Calculated properties

Crystal	Case	Theory	Remark	Result
α-cristobalite SiO2(101) with 4.9 single silanols per nm²	C atom (in a molecule with no bond to the surface; bonded to 3 H and C; one of 3 alike) of intact adsorbed (2,4-dimethylpentadienyl)(ethylcyclopentadienyl)ruthenium, coverage 0.61 per nm²	PBEsol ΔSCF on r2SCAN+rVV10 geometries	its lab check passed, but had no case like this	C 1s XPS peak position on a binding-energy scale zeroed at the adsorbate-free surface's vacuum level and calibrated with one measured line 290.18 eV
bare a-InGaZnO4	C atom (bonded to 3 H and C; 0.6 Å above the adsorbate-free surface's top heavy atom; one of 2 alike) of intact adsorbed AlEt3, adsorbed at a surface density of 0.86 × 10¹⁴ per cm²	r2SCAN ΔSCF on r2SCAN+rVV10 geometries	its lab check passed, but had no case like this; one small patch, and a learned potential made the glass; at best metastable, as a reacted form is lower	C 1s XPS peak position on a binding-energy scale zeroed at the adsorbate-free surface's vacuum level and calibrated with one measured line 289.73 eV
Ir(111) with a quarter monolayer of O adsorbed at fcc hollows in a (2×2) pattern	C atom (in C4O4W; bonded to O and W; one of 3 alike) of reacted W(CO)6 (split into C4O4W (on Ir and O) and 2 × CO (on Ir)), adsorbed at a surface density of 0.98 × 10¹⁴ per cm²	PBEsol ΔSCF on r2SCAN+rVV10 geometries	its lab check passed, but had no case like this; other products may be lower	C 1s BE (vs. EF, one-point calibration to experiment) 285.43 eV
hydroxylated α-Al2O3(0001), with 15.3 bridging OH per nm²	C atom (in C2H5Zn; bonded to 2 H, C and Zn) of the adsorbed product of the step O-H* + ZnEt2 → O-ZnEt* + C2H6, coverage 0.73 per nm²	PBEsol ΔSCF on r2SCAN+rVV10 geometries	its lab check passed, but had no case like this; the product may have lower forms	C 1s XPS peak position on a binding-energy scale zeroed at the adsorbate-free surface's vacuum level and calibrated with one measured line 288.07 eV
Si(100)-(2×1) with two Cl atoms per dimer, one at each end	C atom (bonded to 2 H, N and C) of intact adsorbed BuNH2, adsorbed at a surface density of 0.85 × 10¹⁴ per cm²	PBEsol ΔSCF on r2SCAN+rVV10 geometries	-	C 1s XPS peak position on a binding-energy scale zeroed at the adsorbate-free surface's vacuum level and calibrated with one measured line 291.51 eV
bare Ru(0001) slab	C atom (bonded to H and 2 C; one of 2 alike) of intact adsorbed PhSH, adsorbed at a surface density of 0.99 × 10¹⁴ per cm²	r2SCAN ΔSCF on r2SCAN+rVV10 geometries	its lab check passed, but had no case like this; at best metastable, as a reacted form is lower	C 1s BE (vs. EF, one-point calibration to experiment) 284.54 eV
amorphous Si3N4 bearing 4.3 NH2 groups and 4.3 NH groups per square nanometer	C atom (bonded to 3 H and N; C-N 1.46 Å) of intact adsorbed Zr(NMe2)4, adsorbed at a surface density of 0.86 × 10¹⁴ per cm²	HSE06 ΔSCF on r2SCAN+rVV10 geometries	its lab check passed, but had no case like this; one small patch, and a learned potential made the glass; the surface is metastable, as it has a lower form; partly dissociated, with a bond stretched by over 18%; a bond of the surface opens	C 1s XPS peak position on a binding-energy scale zeroed at the adsorbate-free surface's vacuum level and calibrated with one measured line 289.12 eV
gaseous 4-methylamino-3-penten-2-one (Hacnac)	C atom (bonded to O and 2 C), single molecule in vacuum	RPBE ΔSCF on r2SCAN+rVV10 geometries	-	C 1s binding energy (referenced to the vacuum level, calibrated to one measured line) 291.63 eV; XPS chemical shift of C 1s vs. C bonded to 4 H in CH4(g) 0.79 eV
gaseous phenol	C atom (bonded to H and 2 C; the highest in binding energy of 3 such; one of 2 alike), single molecule in vacuum	PBEsol ΔSCF on r2SCAN+rVV10 geometries	-	C 1s binding energy (referenced to the vacuum level, calibrated to one measured line) 290.40 eV; XPS chemical shift of C 1s vs. C bonded to 4 H in CH4(g) -0.44 eV
gaseous di-sec-butylamine (HNsBu2)	C atom (bonded to 3 H and C; the 2nd highest in binding energy of 3 such), single molecule in vacuum	r2SCAN ΔSCF on r2SCAN+rVV10 geometries	-	C 1s binding energy (referenced to the vacuum level, calibrated to one measured line) 290.11 eV; XPS chemical shift of C 1s vs. C bonded to 4 H in CH4(g) -0.73 eV; C 1s BE shift, initial-state part (reference: C bonded to 4 H in gas-phase CH4) -0.08 eV; final-state contribution to the C 1s core-level shift relative to C bonded to 4 H in gas-phase CH4 -0.65 eV
bare RuAl (110) substrate	C atom (in C8H12Pt; bonded to 3 H and Pt) of reacted Pt(MeCp)Me3 (split into C8H12Pt (on Al and Ru), CH3 (on Al and Ru) and H (on Ru)), adsorbed at a surface density of 1.00 × 10¹⁴ per cm²	RPBE ΔSCF on r2SCAN+rVV10 geometries	its lab check passed, but had no case like this; other products may be lower	C 1s BE (vs. EF, one-point calibration to experiment) 283.37 eV
clean monoclinic HfO2(-111) slab	C atom (in C4F5; bonded to 2 C and F) of reacted hexafluorobutadiene (split into C4F5 (on Hf and O) and F (on Hf)), adsorbed at a surface density of 0.76 × 10¹⁴ per cm²	r2SCAN ΔSCF on r2SCAN+rVV10 geometries	its lab check passed, but had no case like this; other products may be lower; less sure, as electrons probably drifted into a level that the hole pulls down	C 1s XPS peak position on a binding-energy scale zeroed at the adsorbate-free surface's vacuum level and calibrated with one measured line 293.30 eV
Si-terminated bare CoSi2(111) surface (outermost trilayer Si-Co-Si)	C atom (in C4H12NSi; bonded to 2 H, N and C; one of 2 alike) of reacted SiH3(NEt2) (split into C4H12NSi (on Co and Si) and H (on Co and Si)), adsorbed at a surface density of 0.91 × 10¹⁴ per cm²	r2SCAN ΔSCF on r2SCAN+rVV10 geometries	its lab check passed, but had no case like this; other products may be lower	C 1s BE (vs. EF, one-point calibration to experiment) 285.59 eV
OH-terminated anatase TiO2(001) (4.7 terminal OH nm⁻²)	C atom (in C2H5S; bonded to 2 H, C and S) of the adsorbed product of the step OH* + EtSH → SEt* + H2O, adsorbed at a surface density of 0.78 × 10¹⁴ per cm²	PBEsol ΔSCF on r2SCAN+rVV10 geometries	its lab check passed, but had no case like this; the real surface's full reconstruction is left out; the product may have lower forms	C 1s XPS peak position on a binding-energy scale zeroed at the adsorbate-free surface's vacuum level and calibrated with one measured line 290.34 eV
Mo(110), with half a layer of O in threefold hollows (2×1)	C atom (in C2H8NSi; bonded to 3 H and N; one of 2 alike) of reacted SiH3(NMe2) (split into C2H8NSi (on Mo and O) and H (on Mo)), coverage 0.89 per nm²	RPBE ΔSCF on r2SCAN+rVV10 geometries	its lab check passed, but had no case like this; other products may be lower	C 1s BE (vs. EF, one-point calibration to experiment) 285.80 eV
bare TiSi2 (001) substrate (C54 phase)	C atom (bonded to H and 2 C) of intact adsorbed hexafluoroacetylacetone (enol), adsorbed at a surface density of 0.64 × 10¹⁴ per cm²	r2SCAN ΔSCF on r2SCAN+rVV10 geometries	its lab check passed, but had no case like this; the thin slab distorts; the surface is metastable, as it has a lower form	C 1s BE (vs. EF, one-point calibration to experiment) 284.67 eV
GaN(0001) with OH (θ = 3/4) and H2O (θ = 1/4) coadsorbed on separate top-layer Ga atoms	C atom (in C3H9Si; bonded to 3 H and Si; one of 3 alike) of the adsorbed product of the step O-H* + SiMe3(NMe2) → O-SiMe3* + HNMe2, adsorbed at a surface density of 0.95 × 10¹⁴ per cm²	HSE06 ΔSCF on r2SCAN+rVV10 geometries	its lab check passed, but had no case like this; the slab has an unscreened polarization field; the surface is metastable, as it has a lower form; the slab's own field lowers the top's lines by roughly 0.2 eV against the substrate's; the product may have lower forms	C 1s XPS peak position on a binding-energy scale zeroed at the adsorbate-free surface's vacuum level and calibrated with one measured line 288.81 eV
bare Pt(111) slab	C atom (in C9H9O3Ru; bonded to 2 H and C, and to Pt of the surface) of the adsorbed product of the step Ru(dmbd)(CO)3 → C9H9O3Ru* + H* (Ru(dmbd)(CO)3 dissociates at a C-H bond of one of the diene's methyls; dmbd = 2,3-dimethylbutadiene), adsorbed at a surface density of 0.94 × 10¹⁴ per cm²	r2SCAN ΔSCF on r2SCAN+rVV10 geometries	its lab check passed, but had no case like this; the program warned about the relaxation's electronic state; the product may have lower forms	C 1s BE (vs. EF, one-point calibration to experiment) 283.61 eV
bare AlN (10-10) substrate	C atom (bonded to 3 H and C; one of 2 alike) of intact adsorbed iPrOH, adsorbed at a surface density of 1.08 × 10¹⁴ per cm²	r2SCAN ΔSCF on r2SCAN+rVV10 geometries	its lab check passed, but had no case like this; at best metastable, as a reacted form is lower	C 1s XPS peak position on a binding-energy scale zeroed at the adsorbate-free surface's vacuum level and calibrated with one measured line 290.57 eV
surface-hydroxylated m-ZrO2(-111) (4.5 OH_br/nm²)	C atom (in C6H18N3Zr; bonded to 3 H and N; one of 6 alike) of the adsorbed product of the step O-H* + Zr(NMe2)4 → O-Zr(NMe2)3* + HNMe2, adsorbed at a surface density of 0.75 × 10¹⁴ per cm²	HSE06 ΔSCF on r2SCAN+rVV10 geometries	its lab check passed, but had no case like this; the product may have lower forms	C 1s XPS peak position on a binding-energy scale zeroed at the adsorbate-free surface's vacuum level and calibrated with one measured line 290.13 eV